Calculated properties

monoclinic Ga₂O₃, indium replacing gallium next to a gallium-site vacancy, -2 charge state, S = 1/2, on a 4-fold coordinated Ga site (mean Ga–O distance 1.84 Å) and a 6-fold one (mean Ga–O distance 2.00 Å), near-Cs symmetry by PBEsol on HSE06 geometries -> total net spin on gallium atoms -0.02 electrons, total net spin on indium atoms 0.00 electrons, total net spin on oxygen atoms 1.02 electrons
vacant As site close to the coherent, pseudomorphic Al₀.₂₅Ga₀.₇₅As/GaAs(001) interface, in the Al₀.₂₅Ga₀.₇₅As, 7.8 Å away from interface 2, site bonded to 1 aluminum and 3 gallium atoms by DFT-HSE06 (remark: one site in one model) -> net spin moment of the cell at charge +3 0.00 μB, shortest Al-Ga distance across the vacancy in charge state +3 4.88 angstrom
amorphous oxide of In and Zn in the atomic ratio 5:1, O atom (bonded to 4 In at 2.17 to 2.40 Å), defect-free, melt-quenched sample 3 by r2SCAN with semicore states (remark: such values missed their lab check; a learned potential made the glass) -> ¹⁷O QCC (C_Q) 3.29 MHz
silicon (100)-(2×1) with a single iodine on each dimer atom, etch step (*Si)2(*SiI)SiI + Cl(g) → (*Si)2SiICl + *SiI• (Cl• breaking the Si-Si dimer bond), 1.18 nm² surface cell by rev-vdW-DF2//r2SCAN+rVV10 (remark: not checked against measurements; includes the strain of a crowded layer; other bonds change too; the product isn't quite the equation's; without the halogen atom's spin-orbit coupling) -> reaction energy relative to the separated reactants, at the most favorable site found -0.91 eV
cubic Y₂O₃, hafnium replacing yttrium next to the hydrogen interstitial, charge 0, C1 symmetry, local vibrational mode: the 2nd highest of 3 by HSE06 at r2SCAN's lattice -> harmonic frequency ω 1108 cm-1
shorted metal-ferroelectric-metal structure of Pca2_1 ZrO₂(001) with Zr-terminated ZrB₂(0001) as top and bottom electrodes, 8 cation planes thick, AlB2-type ZrB2 strained to fit the film, abrupt single-domain model, polarization counted from cubic fluorite, at the interface that the polarization points toward by r2SCAN+rVV10 (remark: not checked against measurements; the film became distorted at an interface; the film reconstructed here) -> areal density of contacts between oxygen in the film and zirconium in the electrode 22.5 per nm², minimum distance between O in the film and Zr in the electrode 2.22 angstrom, average O(film)–Zr(electrode) contact distance 2.31 angstrom, areal number density of zirconium–zirconium contacts between film and electrode 25.0 per nm², shortest Zr(film)–Zr(electrode) distance 3.08 angstrom, avg. film-to-electrode Zr–Zr contact length 3.52 angstrom
w-AlN, scandium replacing aluminum next to an aluminum-site vacancy, charge -2, spin 1/2, about C1 symmetry, nucleus: Al with 4 N at 1.87 to 1.90 Å, 1.87 Å from the atom with the most spin, the higher in isotropic coupling's size of 2 such by DFT-HSE06 (remark: the isotropic part lacks core polarization) -> isotropic component of the aluminum-27 hyperfine interaction -29.5 MHz, ²⁷Al anisotropic hyperfine constant b (A∥ = a + 2b) 1.24 MHz
amorphous indium gallium zinc oxide with an atomic ratio of In:Ga:Zn = 3:2:1, O atom (bonded to 1 In, 1 Ga and 1 Zn; 2.54 Å from the defect) at interstitial H (charge -1; as H on metal; nearest metals Zn at 1.8 Å, In at 1.8 Å, In at 2.7 Å, Zn at 3.3 Å and Zn at 3.3 Å) by HSE06 on r2SCAN geometries (remark: such values missed their lab check; a learned potential made the glass; usually not the lowest form at this charge) -> ¹⁷O QCC (C_Q) 5.47 MHz
wurtzite GaN (space group P63mc), Mn on Ga's site next to S on N's site, charge +1, spin 2, about Cs symmetry by r2SCAN on HSE06 geometries -> total net spin on gallium atoms 0.11 electrons, total net spin on manganese atoms 3.66 electrons, total net spin on nitrogen atoms 0.14 electrons, total net spin on sulfur atoms 0.08 electrons
Zn2SnO4 (P4122) with Zr on 12.5% of the Sn sites (1.5×10²¹ cm⁻³), periodic array of neutral dopants, at the undoped r2SCAN lattice, no spin-orbit coupling by LAK on r2SCAN geometries (remark: not checked against measurements) -> doping-induced valence band edge shift (aligned at the host cores) -0.011 eV, fraction of spectral weight preserved at the valence band edge 99 %, atom-projected weight of Zr at the valence band edge EV 0.1 %, CBM shift upon doping, with host-core alignment 0.168 eV, unfolded weight at the conduction band edge Ec 93 %, CBM weight on Zr 0.7 %
Ta₄N₃ (space group I4/mmm), molybdenum replacing tantalum, rocksalt superstructure with ordered vacancies, minimum over the inequivalent sites by DFT-r2SCAN -> net Bader charge of molybdenum 0.79 e, atomic magnetic moment of molybdenum 0 μB, trace of the relaxation volume tensor -1.8 Å^3, nearest Mo–N separation 2.14 angstrom
layered hexagonal AlN alloyed with Li and P (12.5% and 12.5% of the cation sublattice, respectively), flat layers imposed, cell and ions relaxed to zero stress, single Al₃₆Li₆P₆N₄₈ SQS cell by HSE06 on r2SCAN+rVV10 geometries (remark: not checked against measurements) -> relative energy with respect to the wurtzite phase 163.1 meV per formula unit
reaction Mo(CH2CHCH2)Cp(CO)2* → Mo(CH2CHCH2)Cp(CO)* + CO* on Mo(321) precovered with 10.8 H per nm², surface cell area 1.67 nm² by rev-vdW-DF2 (remark: this method missed its lab check on clean surfaces' barriers; the saddle has no imaginary mode on a rigid slab) -> Ea,app (from the gas-phase reactant) -2.73 eV, transition-state energy relative to that on the clean surface, both referenced to the gas phase 2.46 eV
GaSb (space group F4̄3m), S_Sb substitutional defect at a 30° Shockley partial with Sb core, Burgers vector 1/6⟨112⟩, line along ⟨110⟩, glide plane (111), core structure: glide set, with its core atoms paired along the line, one defect per 17.3 Å of line by HSE06 on r2SCAN geometries (remark: not checked against measurements; an electronic state is unsure) -> ground-state charge of the core-segregated defect with EF at the middle of the band gap -1 e, most stable charge state in the bulk with the Fermi level at mid-gap 1 e
amorphous indium gallium zinc oxide with an atomic ratio of In:Ga:Zn = 3:1:2, Zn atom (with a share of the trapped electrons; neighbours O at 1.99, 2.01 and 2.08 Å; nearest metal In at 2.69 Å; 1.78 Å from the defect) at an O vacancy holding one H (charge -1; as H on metal; the missing O was bonded to 1 In and 2 Zn; nearest metals Zn at 1.8 Å, In at 1.9 Å, Zn at 1.9 Å, In at 3.1 Å and Ga at 3.5 Å) by DFT-r2SCAN (remark: not checked against measurements; a learned potential made the glass; it may ionize in a larger cell; metals trap two of the electrons, and in HSE06 such forms are almost never as stable as charge +1; without the cell's charged background, about 0.2 eV higher per unit of positive charge; with the core hole its sign may differ) -> Zn 1s binding energy shift without final-state effects, relative to the Zn average in the defect-free film 0.77 eV, initial-state Zn 1s core-level shift (CLS) from the same atom's binding energy in the pristine structure 0.75 eV
solid Cr(C15H39N4Si3) (C15H39N4Si3 has SMILES C[Si](C)(C)[N-]CCN(CC[N-][Si](C)(C)C)CC[N-][Si](C)(C)C), molecular crystal, SG P21/c, 4 f.u./primitive cell by rev-vdW-DF2 (remark: this method missed its lab check on differences between like compounds; this functional's sublimation energies depend on the pseudopotentials) -> energy of sublimation in the static-lattice approximation 118.7 kJ mol⁻¹, estimated sublimation enthalpy ΔH_sub at 298 K (static ΔE_sub − 2RT) 113.7 kJ mol⁻¹, E(unrelaxed isolated molecule) − E(crystal per molecule) 130.5 kJ mol⁻¹, molecular relaxation energy (gas-phase minimum minus isolated molecule at its crystal geometry) -11.8 kJ mol⁻¹
orthorhombic (oIII, Pca2_1) ZrO₂ with 3.12% of its oxygen sites left vacant without charge compensation, lattice-matched to the (111) plane of the polar phase at 0% biaxial strain, in its own lowest-energy orientation, Zr₃₂O₆₂ supercell by HSE06 on r2SCAN+rVV10 geometries (remark: not checked against measurements) -> energy above the polar Pca2_1 film 0.0 meV per formula unit
Si dangling bond (backed by two Si and one Ge) with added F near the interface of nitrided SiO2 on Si0.75Ge0.25(110) strained to Si, within Si₀.₇₅Ge₀.₂₅, 1.0 Å from interface no. 2 by DFT-r2SCAN (remark: one site in one model; the site was built around H, so may be tight; a lower structure may be missing; not checked against measurements) -> binding energy with respect to atomic F (positive = exothermic binding), q = 0 → 0 5.73 eV, E_bind(F) (relative to the isolated atom, εF at the VBM of Si₀.₇₅Ge₀.₂₅, positive if exothermic) 5.73 eV, binding energy relative to an isolated F atom with the Fermi level at midgap of Si₀.₇₅Ge₀.₂₅ (positive = bound) 5.73 eV, energy cost of removing the bound F as a free atom with EF at the conduction band edge of Si₀.₇₅Ge₀.₂₅ 5.61 eV
Si on C's site near the interface of Al2O3 on 4H-SiC(0001), 5.8 Å into the 4H-SiC from interface 2, the C face, (000-1), of 4H-SiC against Al2O3, at a site bonded to 4 Si by DFT-HSE06 (remark: one site in one model; this method missed its lab check) -> spacing of the (q/q−1) and (q+1/q) charge transition levels, U_eff = ε(q/q−1) − ε(q+1/q), at q = +1 0.56 eV
wurtzite Al₀.₆₇Sc₀.₃₃N(0001) film sandwiched between two Pt(111) electrodes under short-circuit boundary conditions, 8 cation planes thick, ordered alloy with zigzag chains of the rarer cation, fcc Pt strained to fit the film, abrupt single-domain model, polarized from bottom to top, with one N vacancy in the layer of cation plane 3 from the bottom, one per 55 Å², neutral cell, planes counted from the interface that the polarization points away from by r2SCAN+rVV10 (remark: not checked against measurements) -> N(EF) in cation plane 7 0.0086 per eV per cation, N(EF) in cation plane 8 0.017 per eV per cation
gaseous V(NMe2)2, name: bis(dimethylamido)vanadium by G0W0@ωB97X-D3(BJ)//ωB97X-D3(BJ) (remark: not checked against measurements) -> binding energy of occupied level 13, counted from the highest, with levels of like energy grouped 14.8 eV, binding energy of occupied level 14, counted from the highest, with levels of like energy grouped 15.2 eV, binding energy of occupied level 15, counted from the highest, with levels of like energy grouped 15.4 eV, binding energy of occupied level 16, counted from the highest, with levels of like energy grouped 15.7 eV, binding energy of occupied level 17, counted from the highest, with levels of like energy grouped 19.6 eV, binding energy of occupied level 18, counted from the highest, with levels of like energy grouped 22.7 eV
the second transition state in the aqueous cleavage of the Si-N bond of SiF3-N(SiH3)2 (a cluster model of silicon nitride) by water (helped by acetic acid), 3 further explicit waters, etchant at 1 mol/L, associative path; at this point: H transfer by ωB97M-V/SMD//B3LYP-D4 -> Si-N WBO (bond to leaving group) 0.74, IAO partial charge of the central Si 1.97 e, IAO-derived partial atomic charge on the N being displaced -1.33 e
low-density non-crystalline InGaZnO₄ (mass density 4.75 g/cm³), In atom (bonded to 4 O; 2.52 Å from the defect) at two interstitial H from a split H2 (charge 0; as one H on metal and a hydroxyl; the metals nearest to either H are Zn at 1.9 Å, In at 1.9 Å, Ga at 2.4 Å, In at 2.5 Å and Zn at 3.2 Å) by HSE06 on r2SCAN geometries (remark: such values missed their lab check, which had only other elements; a learned potential made the glass; the sign means little, as η is near 1) -> ¹¹⁵In NMR quadrupolar coupling parameter C_Q -347 MHz
amorphous indium gallium zinc oxide with an atomic ratio of In:Ga:Zn = 1:4:1, O atom (bonded to 3 Ga and 1 Zn at 1.91 to 2.17 Å), defect-free, melt-quenched sample 7 by r2SCAN with semicore states (remark: such values missed their lab check; a learned potential made the glass) -> ¹⁷O QCC (C_Q) -1.50 MHz
reaction in which H₂O₂ in water oxidizes the silicon–germanium bond of the SiGe model cluster Si(OH)₃-Ge(GeH₃)₃, pathway other than the lowest located, oxidation via two or more elementary steps, 3 additional waters treated explicitly, 1 molar etchant by PBE0-D3(BJ)/SMD//B3LYP-D4 (remark: this method missed its lab check; ωB97M-V's barriers for Ge and SiGe are far above those from measured etch rates) -> maximum Gibbs energy rise from the reactants or any minimum to a later transition state at 25 °C 87.8 kJ mol⁻¹
HfZrO₄ (space group Pc), fluorine replacing oxygen next to yttrium replacing hafnium, polar orthorhombic phase, Hf and Zr in alternate (001) planes, charge -1, spin 1/2, on the O site with 1 Hf and 2 Zr at a mean 2.11 Å, about C1 symmetry, nucleus: Y with 7 O at 2.15 to 3.00 Å and 1 F at 2.32 Å, part of the defect, 3.9 Å from the atom with the most spin by DD-PBE0 on HSE06 geometries (remark: hardly checked against measurements for such a metal; this charge is never the stable one; the isotropic part lacks core polarization) -> ⁸⁹Y isotropic hyperfine coupling constant 0.00 MHz, anisotropic ⁸⁹Y hyperfine parameter b (A∥ = a + 2b) -0.07 MHz
transition state of the gas-phase ligand exchange CoCp2 + Al(CH3)3 → Co(CH3)Cp + Al(CH3)2Cp, quartet path, step 1 of 2 by ωB97X-D3(BJ) -> Co–C separation for the bond that undergoes scission in the reaction 2.20 angstrom, cobalt-carbon bond order from Mayer analysis for the bond that the reaction breaks 1.35, Al–C separation for the bond that undergoes scission in the reaction 1.99 angstrom, aluminum-carbon bond order from Mayer analysis for the bond that the reaction breaks 0.98, separation of the cobalt and carbon atoms between which the reaction forms a bond 2.89 angstrom, Co-C Mayer bond order (bond formed by the reaction) 0.11
amorphous oxide of In and Ga in the atomic ratio 1:5, O atom (bonded to 3 Ga; 3.61 Å from the defect) at interstitial H (charge -1; as H on metal; nearest metals Ga at 1.6 Å, Ga at 2.3 Å, Ga at 2.4 Å, Ga at 2.9 Å and In at 3.2 Å) by HSE06 on r2SCAN geometries (remark: such values missed their lab check; a learned potential made the glass; usually not the lowest form at this charge) -> ¹⁷O QCC (C_Q) 6.54 MHz
bare W(110), Ti atom (in Cl3Ti; bonded to 3 Cl, and to 4 W of the surface) of the adsorbed product of the step TiCl4 → TiCl3* + Cl*, coverage 0.88 per nm² by PBEsol ΔSCF on r2SCAN+rVV10 geometries (remark: its lab check passed, but had no case like this; its calibration, in a metal, may not carry over; the product may have lower forms; less sure for a transition metal in a compound) -> Ti 2p3/2 binding energy (referenced to the Fermi level, calibrated to one measured line) 454.64 eV
the second transition state in the aqueous oxidation of the Si-Si bond of SiH2(SiH3)-SiH3 (a cluster model of silicon) by HO2⁻, 4 further explicit waters, etchant at 1 mol/L, multistep oxidation; at this point: Si-O forms, Si-Si breaks, O-O breaks and H transfer by B3LYP-D4/C-PCM -> length of the Si–Si bond to the leaving group 2.500 angstrom, magnitude of the unstable-mode frequency 378 cm-1, Si-O distance (forming bond) 2.632 angstrom, attack angle relative to the bond to the leaving group 40 degrees
Mo-substitutional Ta in freestanding ML 2H-MoS₂ by dielectric-dependent range-separated hybrid r2SCAN (remark: a charge is only barely stable; such values missed their lab check) -> (+/0) level relative to the valence band maximum 0.14 eV, (+/0) level's depth below the conduction band minimum 2.61 eV, vacuum-referenced (+1/0) charge transition level -6.52 eV
[TiO(H₂O)₅]²⁺ + C₂H₅NO₂ = [Ti(C₂H₄NO₂)(OH)(H₂O)₃]²⁺ + 2 H₂O (aqueous), ligand, in any protonation state: acetohydroxamate by ωB97M-V/SMD//B3LYP-D4 with 12 explicit outer waters (remark: not checked against measurements, and ωB97M-V/SMD's mean absolute error on binding constants is 2.5 log units) -> logarithmic equilibrium constant log K at 25 °C 5.5, standard Gibbs free energy of reaction at 25 °C -31.5 kJ mol⁻¹